Formula & Symmetry & System & Method & Remark & γ$_{surf}$ [J/m2] \\
\hline
tetragonal AgTbTe$_{2}$ (100) surface & P$\bar{4}$2$_{1}$m & 13.9 Å film & PET-OMat-S (machine-learned potential) & not the ground state & 0.35 \\
δ-Al$_{3}$Pd$_{2}$ (11$\bar{2}$0) surface & - & 4.2 Å film & r²SCAN+D3(BJ) & - & 1.76 \\
monoclinic RbSbO$_{2}$ (001) surface & C2/c & 7.0 Å film & BEEF-vdW & doubtful: it includes the strain energy of another functional's geometry & 0.27 \\
Ti4MoIr3 & I4/mmm & (100) surface, 4.4 Å film & PBEsol & - & 2.40 \\
tetragonal Cu$_{4}$Rh$_{3}$ (110) surface & I4/mmm & 9.4 Å film & r²SCAN+SOC & - & 2.19 \\
cubic AlCo$_{2}$Mo (110) surface & Fm$\bar{3}$m & 4.1 Å film & PET-OMat-S (machine-learned potential) & - & 1.92 \\
perovskite RuYO$_{3}$ (001) surface & - & 5.1 Å film & MACE-MPA-0 (machine-learned potential) & - & 1.28 \\
tetragonal Zn$_{2}$Ag$_{2}$Sr (100) surface & P4/nmm & 6.7 Å film & optB88-vdW & doubtful: it includes the strain energy of another functional's geometry & 0.81 \\
orthorhombic Bi$_{2}$MgBa$_{2}$ (110) surface & Cmc2$_{1}$ & 4.8 Å film & MACE-MPA-0+D3(BJ) (machine-learned potential) & - & 0.62 \\
monoclinic CdC$_{4}$N$_{2}$H$_{4}$Cl$_{2}$ (100) surface & C2/m & 17.3 Å film & r²SCAN+SOC & - & 0.08 \\
rhombohedral Al$_{3}$Pd$_{4}$Ti (11$\bar{2}$0) surface & R$\bar{3}$m & 10.9 Å film & r2SCAN & - & 1.42 \\
monoclinic CuAgLa (100) surface & C2/m & 8.1 Å film & PET-OMAD-S (machine-learned potential) & - & 1.10 \\
orthorhombic GaTi$_{2}$ (001) surface & Cmcm & 6.8 Å film & r²SCAN+SOC & doubtful: it includes the strain energy of another functional's geometry & 1.97 \\
orthorhombic Al$_{2}$AsSb (010) surface & Pmc2$_{1}$ & 7.2 Å film & LDA & - & 0.65 \\
monoclinic Bi$_{3}$ScS$_{6}$ (001) surface & P2$_{1}$/m & 11.0 Å film & PBEsol & - & 0.33 \\
tetragonal CrTiHf$_{2}$N$_{4}$ (100) surface & I$\bar{4}$m2 & 8.8 Å film & SevenNet-0 (machine-learned potential) & - & 1.07 \\
orthorhombic K$_{2}$RbI$_{3}$ (010) surface & Immm & 10.7 Å film & LDA & doubtful: it includes the strain energy of another functional's geometry & 0.13 \\
HfCoSi & P4/nmm & (100) surface, 11.1 Å film & HSE06 & doubtful: it includes the strain energy of another functional's geometry & 2.67 \\
monoclinic Na$_{3}$Fr$_{2}$Br$_{5}$ (010) surface & C2/m & 4.7 Å film & HSE06 & - & 0.13 \\
cubic ZnAu$_{2}$Mn (110) surface & Fm$\bar{3}$m & 6.6 Å film & r2SCAN & - & 1.02 \\
tetragonal InZn$_{2}$La$_{2}$ (100) surface & P4/mbm & 14.4 Å film & r2SCAN & - & 0.97 \\
orthorhombic SnAuCa$_{4}$N$_{2}$ (010) surface & Amm2 & 5.2 Å film & r2SCAN & - & 1.17 \\
rhombohedral Zn$_{3}$Sr (11$\bar{2}$0) surface & R$\bar{3}$m & 8.6 Å film & r²SCAN+SOC & - & 0.84 \\
GaSn2Sb & I-42d & (110) surface, 4.5 Å film & MACE-MPA-0 (machine-learned potential) & - & 0.41 \\
tetragonal AlAgLa$_{4}$ (110) surface & P4/mmm & 5.4 Å film & r²SCAN+rVV10 & - & 0.87 \\
tetragonal In$_{2}$PBi (110) surface & I$\bar{4}$2d & 4.5 Å film & HISS+SOC & doubtful: it includes the strain energy of another functional's geometry & 0.38 \\
orthorhombic Al$_{3}$Cu$_{2}$CoZrHf$_{2}$ (010) surface & Amm2 & 22.3 Å film & PBEsol & - & 2.21 \\
hexagonal TiHfGe (10$\bar{1}$0) surface & P$\bar{6}$2m & 12.1 Å film & HSE06 & doubtful: it includes the strain energy of another functional's geometry & 2.45 \\
rhombohedral Zn$_{2}$Cd$_{2}$S$_{3}$Te (11$\bar{2}$0) surface & R3m & 10.1 Å film & r2SCAN & - & 0.19 \\
Pb4SnS4Te & R3m & (11-20) surface, 4.2 Å film & WC & doubtful: it includes the strain energy of another functional's geometry & 0.25 \\
monoclinic Au$_{3}$O$_{4}$ (001) surface & P2$_{1}$/c & 8.1 Å film & LDA & doubtful: it includes the strain energy of another functional's geometry & 1.63 \\
monoclinic Al$_{2}$NP (010) surface & Cm & 3.5 Å film & HISS & doubtful: it includes the strain energy of another functional's geometry & 0.76 \\